Ta2NbPO10 (No. 38) was studied in PBE0, where its calculated band gap Eg equals 5.50 eV. AlBAs2 (No. 187) was studied in vdW-DF-cx, where its calculated band gap Eg equals 0.00 eV.